DFT (PBEsol) run on MoSi2-type AlAu₂, r²SCAN geometry (remark: the lattice has imaginary phonons at 295 K in one or more functionals) finished: Fermi velocity averaged over the Fermi surface = 12.3 ×10⁵ m/s